Simulation summary

Task: estimate the r²SCAN result for TaV5Mo2 [I4/mmm, no. 139].
Answer: mean atomic volume 14 Å3/atom

Q: What does r2SCAN+rVV10 give for C12H10Cl3P [C2/c]?
A: The mean atomic volume is 12 Å3/atom.